crystal & system & functional & remark & Bader charge on the reacting Ru atom in the transition state [e] & Bader charge on the reacting C atom in the transition state [e] & Bader charge on the reacting H atom in the transition state [e] \\
\hline
clean ruthenium (0001) surface & reaction Hf(NEtMe)4 → C12H31HfN4* + H* (by C-H scission; Hf(NEtMe)4 = tetrakis(ethylmethylamido)hafnium) at a full inhibitor layer of butanal (bound by butanal → C4H7O* + ½ H2; 3.8 per nm²), less one molecule per cell,, surface cell area 1.57 nm² & r2SCAN+rVV10 & the inhibitors move aside, over an unknown barrier & -0.01 & 0.55 & -0.13 \\